| crystal | method | remark | result |
|---|---|---|---|
| interface between crystalline Nb3Os and ZrO2 | r2SCAN | a learned potential made the glass | vacuum WF of the gate electrode with the dielectric removed 4.403 eV; work of separation W_sep without relaxation 3.546 J/m² |
| Hf2Ga on an O-terminated diamond (110) substrate | r2SCAN with HSE06 band edges | this method failed its lab check | n-type Schottky barrier height 2.97 eV; p-type Schottky barrier height 2.33 eV |
| interface between crystalline Cu and HfSiO4, with 7 interfacial O atoms per nm² | r2SCAN | a learned potential made the glass; this method failed its lab check | effective gate work function φm,eff 6.098 eV |
| interface between Al3Zn and ZrO2 | r2SCAN with HSE06 band edges | a learned potential made the glass; doubtful | p-type Schottky barrier height 4.222 eV |